Simulation summary

crystal, space group, theory, result
FeCa3Ge2O8, No. 26, "r2SCAN+U, with HSE06's ε∞", "highest vibration at Γ, with the longitudinal shift 818 cm⁻¹; polar coupling factor 1/ε∞ − 1/ε0 0.211"
pyrophanite (manganese(II) titanate), -, "r2SCAN+U, with HSE06's ε∞", "highest vibration at Γ, with the longitudinal shift 763 cm⁻¹; largest principal refractive index 2.31"
V2TiO4, No. 227, "r2SCAN+U, with HSE06's ε∞", "highest vibration at Γ, with the longitudinal shift 760 cm⁻¹"
Cu2NiSiO5, C2/m, "r2SCAN+U, with HSE06's ε∞", "highest vibration at Γ, with the longitudinal shift 1017 cm⁻¹; static birefringence 0.242"
NbMnLaSrO6, No. 7, "r2SCAN, with HSE06's ε∞", "highest vibration at Γ, with the longitudinal shift 724 cm⁻¹; static birefringence 0.22"
MnMg2F6, No. 136, "r2SCAN+U, with HSE06's ε∞", "highest vibration at Γ, with the longitudinal shift 586 cm⁻¹; static birefringence 0.19"